Simulation summary

crystal; space group; system; theory; remark; result
Y₄N₂SeS₂; C2/m; T = 600 K; DFT-r2SCAN; -; "median heat-carrier speed in the most thermally conductive direction 2.4 km s⁻¹; median phonon scattering time for heat-carrying modes in the direction of best heat conduction 6.5 ps"
AlCaSr₂O₄F; Fmmm; T = 300 K; DFT-r2SCAN; -; "frequency below which phonons contribute 50% of κL in 100 nm grains 90 cm⁻¹; frequency below which phonons contribute 90% of κL in 100 nm grains 394 cm⁻¹"
RhFeSr₂O₆; R3̄; -; r2SCAN+U; -; mean atomic volume 12 Å³ per atom
RuHfGe; P6̄2m; -; DFT-r2SCAN; -; "pressure dependence ∂νi/∂P of the highest-frequency vibration 2.8 cm-1/GPa; −d ln ω_max/d ln V 1.99; minimum mode Grüneisen parameter for frequencies at or above 50 cm-1 1.22; B0 202 GPa"
InCdSbS; R3m; p-type transport; r2SCAN+SOC; The undoped crystal's own electrons and holes change the coefficient by 10 μV/K or more up to 10¹⁹ per cm³ at 300 K, up to 10¹⁹ at 600 K and up to 10²⁰ at 900 K, and the second set's often at heavier doping and lower temperature too. Those values hang on the gap, and on giving electrons and holes the same relaxation time. r2SCAN usually makes a gap too narrow. HSE06 gives these bands a gap of 0.04 eV; "thermopower S with 1e+18 carriers/cm³ at 900 K 2 μV/K; thermopower S with 1e+19 carriers/cm³ at 900 K 25 μV/K; thermopower S with 1e+20 carriers/cm³ at 900 K 116 μV/K"
InSrF₅; C2/c; mobile electrons; r2SCAN+SOC; -; "peak τ-scaled power factor σS²/τ at 300 K 3.3 ×10¹⁰ W/(m K² s); peak τ-scaled power factor σS²/τ at 600 K 9.0 ×10¹⁰ W/(m K² s); peak τ-scaled power factor σS²/τ at 900 K 16 ×10¹⁰ W/(m K² s)"
Sm₂SiO₄Te; Pbcm; T = 300 K; DFT-r2SCAN; -; "third-order anharmonic force in classically sampled thermal configurations as a percent of the harmonic force 14; 4ph percentage of the scattering rate of heat-carrying modes 10; Wigner coherence term as a percentage of total κL 9"
VNbO₅; P4/nmm; p-type transport; HSE06+SOC; -; "peak τ-scaled power factor σS²/τ at 300 K 31 ×10¹⁰ W/(m K² s); peak τ-scaled power factor σS²/τ at 600 K 57 ×10¹⁰ W/(m K² s); peak τ-scaled power factor σS²/τ at 900 K 72 ×10¹⁰ W/(m K² s)"
InCd₂CuS₄; I4̄2m; -; HSE06+SOC; -; S_undoped(900 K) with DOS scattering -791 μV/K
CdAg₂GeTe₂Se₂; Fmm2; -; r2SCAN+SOC; The undoped crystal's own electrons and holes change the coefficient by 10 μV/K or more up to 10¹⁹ per cm³ at 300 K, up to 10²⁰ at 600 K and up to 10²⁰ at 900 K, and the second set's often at heavier doping and lower temperature too. Those values, of which some even have their sign reversed, hang on the gap, and on giving electrons and holes the same relaxation time. r2SCAN usually makes a gap too narrow. HSE06 gives these bands a gap of 0.41 eV; "Seebeck tensor component Saa at 300 K without doping 23 μV/K; Seebeck tensor component Saa at 600 K without doping 52 μV/K; Seebeck tensor component Saa at 900 K without doping 60 μV/K; thermopower S (undoped, b direction, 300 K) -114 μV/K; thermopower S (undoped, b direction, 600 K) -134 μV/K; thermopower S (undoped, b direction, 900 K) -161 μV/K"
NiZr₂As₂; P6₃/mmc; -; DFT-r2SCAN; -; room-temperature resistivity 41 micro-ohm cm
ZnBa₂TeO₆; Fm3̄m; -; DFT-r2SCAN; -; "hole polaron coupling constant α 4.2; Fröhlich α for electrons 1.4"